Simulation summary

compound, symmetry, system, theory, remark, result
N dangling bond (backed by three Ga) near the interface of Si3N4 on the polar faces of GaN, -, "0.9 Å into the GaN from interface 2, the N face, (000-1), of GaN against Si3N4, total charge 0, reaction: N• + H2 → N-H + H", r2SCAN+rVV10, one path at one site in one model; not checked against measurements, "reaction energy referenced to isolated reactants, with the products fully separated 0.01 eV"
"shorted FeCAP made of (001)-oriented Pca21 Hf0.5Zr0.5O2 and (111)-oriented, titanium-terminated TiN electrodes", -, "8 cation planes thick, ordered alloy, rock-salt TiN strained to fit the film, abrupt single-domain model, polarization counted from cubic fluorite, with La in place of all the outermost cations and 1/2 O removed for each outermost cation at its top interface", LDA on r2SCAN+rVV10 geometries, not checked against measurements; sensitive to spin, "ΔΦBn (mean of top and bottom interfaces, up minus down polarization) -0.13 eV"
amorphous In-Ga-Zn oxide (In:Ga:Zn = 1:3:6), -, "Zn atom (bonded to 4 O; to 5 O without the defect; 2.36 Å from the defect) at an O vacancy (charge 0; the missing O was bonded to 1 Ga and 3 Zn; nearest metals Ga at 1.6 Å, Zn at 1.6 Å, Zn at 2.1 Å, Zn at 2.4 Å and Ga at 3.4 Å)", LAK on r2SCAN geometries, such values missed their lab check; a learned potential made the glass, ⁶⁷Zn quadrupole coupling C_Q (eQV_zz/h) 40.2 MHz
amorphous 2:1:1 indium-gallium-zinc oxide, -, "Ga atom (bonded to 4 O; 3.95 Å from the defect) at an O vacancy with one H 2.6 Å away (charge -1; as H on metal; the missing O was bonded to 2 In and 2 Zn; the metals nearest to the vacant site are Zn at 1.6 Å, In at 1.9 Å, In at 2.1 Å, Zn at 2.5 Å and Zn at 3.5 Å)", r2SCAN, "not checked against measurements; a learned potential made the glass; metals trap two of the electrons, and in HSE06 such forms are almost never as stable as charge +1; without the cell's charged background, about 0.2 eV higher per unit of positive charge; with the core hole its sign may differ", initial-state chemical shift of the Ga 1s binding energy from its mean in the defect-free film 0.04 eV; initial-state Ga 1s core-level binding energy shift relative to the same atom in the defect-free structure 0.10 eV
reaction Mo((CH3)3CN)2(N(CH3)2)2* → Mo((CH3)3CN)2(CH3NCH2)(N(CH3)2)* + H* on Si-terminated tetragonal MoSi2(112) precovered with 4.8 H per nm², -, in-plane cell area 1.65 nm², rev-vdW-DF2, "the barrier may be far too high, as the path may not begin at the reactant's lowest pose; the surface itself rearranges; the layer rearranges into a higher form than its reference, and a lower one may exist", "dTS(C-H), breaking bond 1.71 Å; modulus of the imaginary harmonic frequency of the transition structure on a rigid slab 563 cm-1; Q_ads^TS (Bader, net) -2.04 e; ZPVE correction to the forward barrier height -0.08 eV"
initially clean Si(111)-(2×2) adatom–rest-atom surface after adsorption of 3.9 F atoms per nm², -, "removal of one surface atom as SiF(g), surface area of 1.53 nm² per cell", RPBE//r2SCAN+rVV10, not checked against measurements; an upper bound, "ΔE_removal at the most favorable site found, with any ligands drawn from the surface 4.00 eV"
Ga2O3 (amorphous), -, "Ga atom (bonded to 5 O; 3.32 Å from the defect) at an O vacancy (charge +2; the missing O was bonded to 3 Ga; nearest metals Ga at 1.6 Å, Ga at 2.1 Å, Ga at 2.2 Å, Ga at 3.1 Å and Ga at 3.3 Å)", LAK on r2SCAN geometries, such values missed their lab check; a learned potential made the glass; includes a lasting rearrangement of the glass, C_Q (e²qQ/h) of ⁷¹Ga 26.8 MHz
rock-salt MgO, -, "defect pair of a B dopant on a Mg site and a Ti dopant on a Mg site, charge +2, spin 1/2, about C1 symmetry, nucleus: Ti with 6 O at 1.97 to 2.15 Å, part of the defect and with the most spin", r2SCAN on HSE06 geometries, "transition-metal guests' couplings missed their lab check; much of the isotropic part may be the PAW potential's error; the orbital term is left out, and may be large; in a test radical the isotropic part was over 25% off the all-electron value", ⁴⁷Ti isotropic hyperfine coupling constant 27.2 MHz
hexagonal SiC, P63mc, "substitutional Mo on the Si site at the C core of the basal 90° Shockley partial dislocation, 4H polytype, Burgers vector 1/3⟨1-100⟩, line along ⟨11-20⟩, glide plane (0001), core structure: glide set, with the double-period reconstruction, one defect per 12.3 Å of line", HSE06 on r2SCAN geometries, not checked against measurements, Fermi level above the bulk VBM at which the defect in the bulk changes between charge states 0 and -1 3.08 eV
alpha-Al2O3, R-3c, "La on Al's site next to La on Al's site, in its lowest form at each charge", HSE06, the supercell may bias an open shell's anisotropy; not checked against measurements, "slope of defect formation energy vs. (001) biaxial tensile strain, charge state -1, Fermi level at VBM -1307 meV/%; dE_f/dε for uniaxial stress ∥ [100] (ε > 0 in tension, q = -1, EF = E_VBM, min. over orientations) -503 meV/%; upper limit over orientations of the formation energy vs. tensile strain slope, uniaxial stress along [100], charge -1, Fermi energy at the valence band edge -423 meV/%"
otherwise uncovered (11-20) surface of InN, -, "reaction NH3(g) + H* → NH2* + H2(g) (exchange with a surface group; the molecule's H atom bonds to the surface group's H atom, and the rest of the molecule stays on the surface) at a surface In atom, A = 1.40 nm² per surface cell", r2SCAN+rVV10, the saddle covers only a later part of the step, Bader charge of the reacting In atom at the transition state 1.60 e; Bader charge of the reacting N atom at the transition state -1.20 e
cubic NiSi2 (nickel silicide), Fm-3m, "interstitial F, P_HF = P_H2 = 1 bar, solid solution only, compounds not considered", r2SCAN, not checked against measurements, common logarithm of the equilibrium F-to-host atom ratio in solid solution at 100 °C -37.9; common logarithm of the equilibrium F-to-host atom ratio in solid solution at 400 °C -23.0; common logarithm of the equilibrium F-to-host atom ratio in solid solution at 800 °C -16.0
polar orthorhombic (Pca21) HfO2 with Sr on 3.12% of the cation sites and Nb on 6.25% of the cation sites, -, "stress-free, one quasi-random Hf29Nb2SrO64 cell", r2SCAN, not checked against measurements, "Hill bulk modulus, BH 208 GPa; isotropic aggregate shear modulus, (GV + GR)/2 111 GPa"
amorphous InGaZnO4 with 6.9 OH per nm², -, "band of the Ga-O stretch of O bonded to Ga and Si (one mode per cell) at the reacting site before the step O-SiH2(NEt2)* + H2O → O-SiH2(OH)* + HNEt2 (earlier: SiH2(NEt2)2 binds at O-H and loses NEt2 as HNEt2), 1.2 nm² cell", r2SCAN+rVV10, "not checked against measurements; one small patch, and a learned potential made the glass", IR intensity per cell with the field normal to the surface 12 km/mol
H2O + Ga(OH)2(NHGaF(OH)(H2O))(H2O) → Ga(OH)2(NH2)(H2O) + GaF(OH)2(H2O) in aqueous solution, -, "solutes in molecular (undissociated) form, 1 M in pure water, implicit solvation only", LC-ωPBE-D3(BJ)/SMD//B3LYP-D4, checked against only a few measurements, Gibbs free energy of reaction at 25 °C -1.0 kJ mol⁻¹
a parallel bilayer of MgBr2 on SnSe2 in AbC BcA stacking, -, "sites lettered from the bottom, anions in capitals, strained to a common lattice", optB86b-vdW, not checked against measurements, theoretical band gap 0.69 eV